{"compound": "amorphous Al2O3 film surface with an areal OH density of 7.2/nm²", "system": "WF6 adsorbed on a full inhibitor layer of bis(dimethylamino)dimethylsilane (bound by SiMe2(NMe2)2 + H* → SiC4H12N* + C2H7N; 1.8 per nm²), simulation cell cross-section 1.11 nm²", "method": "transition-state theory on optB88-vdW//r2SCAN+rVV10", "remark": "not checked against measurements; one patch of a glass that a learned potential made; the slab has a lower form; with estimated vibrations", "decadic logarithm of the molecular desorption rate constant in s⁻¹ at 250 °C": 12.2, "decadic logarithm of the molecular desorption rate constant in s⁻¹ at 400 °C": 12.9}
{"compound": "amorphous SiCN:H with a hydrogen content of 39 at.% (simulation cell Si36N22C28H54)", "system": "reaction Si-CH3 + NH3 → Si-NH2 + CH4 of one molecule with one Si-CH3 bond, lowest-lying among such bonds considered", "method": "r2SCAN on r2SCAN+rVV10 geometries", "remark": "barely checked against measurements; the glass is a bond-switching model; probably about 0.2 eV too low, to judge by coupled cluster on molecules", "energy of the transition state with respect to the separated reactants (free molecule and glass) [eV]": 1.77}
{"compound": "clean Si(001)-2×1 at an in-plane strain of −3.0%", "system": "reaction P (second layer) + Si (top layer) → P (top layer) + Si (second layer) (direct exchange between the top two layers; the two bonded atoms swap places directly, with no adatom or vacancy to help), periodic surface cell, 2.22 nm²", "method": "HSE06-D3(BJ)//r2SCAN+rVV10", "remark": "not checked against measurements", "E_rxn [eV]": -0.65, "energy of reaction to the product, lowest-energy site found [eV]": -0.71}
{"compound": "a stack of pseudomorphic Al0.25Ga0.75N on GaN(0001)", "system": "interface 2, the N face, (000-1), of GaN against Al0.25Ga0.75N", "method": "HSE06", "remark": "the alloy is an ordered stand-in; this method missed its lab check", "valence band offset (VBM of GaN less that of Al0.25Ga0.75N) [eV]": 0.21}
{"compound": "HfO2", "space_group": "Pca21", "system": "Pd migration by the interstitial mechanism, path: the lowest for long-range travel along one line, charge 0", "method": "GGA-PBEsol", "remark": "not checked against measurements", "Em [eV]": 0.79, "pressure derivative of the migration barrier, dE_m/dP [Å^3]": 2.9, "∂Em/∂ε_biax in the (001) plane, tensile strain positive [meV/%]": -135, "strain sensitivity of the diffusion (migration) barrier, ∂Em/∂ε, uniaxial stress along [100], tension positive [meV/%]": -74}
{"compound": "SiCl2I* → SiClI* + Cl* on the Si-terminated TaSi2(10-12) surface", "method": "rev-vdW-DF2", "Si-Cl separation at the saddle point for the dissociating bond [Å]": 2.65, "ν‡ (magnitude of the imaginary frequency, fixed slab) [1/cm]": 32, "q_ads(TS), net Bader charge [e]": -0.70, "ZPE correction to the forward barrier [eV]": -0.01}
{"compound": "H abstraction from adsorbed 1,3-CHD by the Ir(211) surface to form cyclo[CH2CHCHCHCHCH]* and H*", "system": "chd: 1,3-cyclohexadiene", "method": "r2SCAN+rVV10//rev-vdW-DF2", "remark": "the same calculation in rev-vdW-DF2 missed its lab check", "energy barrier for the surface reaction from the adsorbed initial state [eV]": 0.47, "transition-state energy relative to the gas-phase reactant [eV]": -3.42}
{"compound": "TiO2 in the anatase structure", "system": "(100) epitaxial film at a biaxial misfit strain of 0%, I41/amd phase", "method": "HSE06 on r2SCAN+rVV10 geometries", "remark": "not checked against measurements", "calculated Eg [eV]": 3.69}
{"compound": "gas-phase dissociative electron attachment e⁻ + ZnEt(OH) → Zn(OH)⁻ + C2H5", "method": "B2GP-PLYP-D3(BJ)//ωB97X-D3(BJ)", "remark": "not checked against measurements", "reaction threshold energy from thermochemistry at 0 K [eV]": 1.41}
{"compound": "the gas-phase dissociation WF4(OH) → WF4 + OH", "method": "B2GP-PLYP-D3(BJ)//ωB97X-D3(BJ)", "remark": "not checked against measurements", "BDE(0 K) [eV]": 4.01}
{"compound": "isolated system of one neutral oxygen atom and one neutral barium atom", "system": "lowest state found, E(AB) − E(A) − E(B)", "method": "scalar-relativistic LDA", "remark": "not checked against measurements", "energy relative to the separated atoms at R = 1.1 Å [eV]": 34.07, "energy relative to the separated atoms at R = 1.2 Å [eV]": 16.86, "energy relative to the separated atoms at R = 1.3 Å [eV]": 6.615, "energy relative to the separated atoms at R = 1.4 Å [eV]": 0.529, "energy relative to the separated atoms at R = 1.5 Å [eV]": -3.096, "energy relative to the separated atoms at R = 1.6 Å [eV]": -5.243}
{"compound": "reaction SeO2Cl2(g) + e⁻ → SeOCl2⁻(g) + O(g)", "method": "CCSD(T)//ωB97X-D3(BJ)", "remark": "not checked against measurements", "reaction threshold energy from thermochemistry at 0 K [eV]": -0.43}
{"compound": "non-polar orthorhombic HfO2 (space group Pbcn) doped with 3.12 cat.% Sr and charge-balanced by oxygen vacancies on 1.56% of oxygen sites", "system": "polar-phase (001) in-plane lattice, ε∥ = -3%, this phase in its lowest-energy epitaxial orientation, single quasirandom Hf31SrO63 supercell", "method": "HSE06 on r2SCAN+rVV10 geometries", "remark": "not checked against measurements", "top of the occupied states relative to that of the polar orthorhombic Pca2_1 film, anion-aligned [eV]": -0.25, "ΔE_CBM vs polar Pca21 film (anion alignment) [eV]": -0.41}
{"compound": "α-cristobalite SiO2(101) with 4.9 single silanols per nm²", "system": "surface O atom (bonded to H and Si, and to Hf of the adsorbate; level with the adsorbate-free surface's top heavy atom) beside the adsorbed product of the step O-Hf(NEtMe)3* + MeOH → O-Hf(NEtMe)2(OMe)* + HNEtMe (earlier: Hf(NEtMe)4 binds at O-H and loses NEtMe as HNEtMe), coverage 0.61 per nm²", "method": "HSE06 ΔSCF on r2SCAN+rVV10 geometries", "remark": "its lab check passed, but had no case like this; the product may have lower forms", "binding energy Eb of the oxygen 1s level with respect to the vacuum level of the surface without adsorbates (calibrated to one measured line) [eV]": 538.87, "O 1s CLS relative to the substrate component [eV]": 0.92}
{"compound": "Si-terminated PtSi(011) surface with one Si atom at 5.1 Å depth replaced by Pt", "system": "indices refer to a cell with b < a < c", "method": "BEEF-vdW on rescaled rev-vdW-DF2 geometries", "remark": "the same calculation in rev-vdW-DF2 missed its lab check on pure metals", "substitutional formation energy E_form (Pt supplied by solid platinum, Si removed to solid silicon) [eV]": 1.00}
{"compound": "gaseous SnCl3(NEt2)", "system": "name: trichloro(diethylamido)tin", "method": "ωB97M-V//ωB97X-D3(BJ)", "N 2p contribution to the orbital from which the electron is removed in vertical ionisation [%]": 69, "H 1s contribution to the orbital from which the electron is removed in vertical ionisation [%]": 11, "C 2p contribution to the orbital from which the electron is removed in vertical ionisation [%]": 9, "Cl 3p contribution to the orbital from which the electron is removed in vertical ionisation [%]": 4, "r.m.s. radius of the orbital that loses an electron on vertical ionisation [Å]": 1.6}